Li2AuAgSn2 (P-6m2) (+1% biaxial strain in the (0001) plane) was studied in RPBE+D3, where its calculated band gap equals 0.00 eV.